With HSE12s, we obtain for a neutral Al vacancy (next to 8 Al and 4 Ta) in Ta4Al5 (space group I4/mmm) (27-atom cell) a mean density of states in a window of roughly ±0.4 eV centred on EF of 0.332 states/eV per atom.
With HSE06, we obtain for the point defect V_C^{0} in Zr3C2Sn MAX phase (supercell size: 36 atoms) a mean density of states in a window of roughly ±0.4 eV centred on EF of 0.299 states/eV per atom.
Calculations on orthorhombic La1 Pt3 Rh2 (space group Cmmm) with HSE12s yield a mean density of states in a window of roughly ±0.4 eV centred on EF of 0.526 states/eV per atom.
Calculations on the point defect S_O (next to 2 Cr and 1 Ta) in orthorhombic Cr2 O8 Ta1 Zr1 (space group Cmmm) (1 in every 16 substituted) with r2SCAN yield a mean density of states in a window of roughly ±0.4 eV centred on EF of 0.194 states/eV per atom, a spin polarization near EF of 99.89 %, a total spin magnetic moment of the cell of 10 μ_B and a maximum local spin moment of 2.373 μ_B.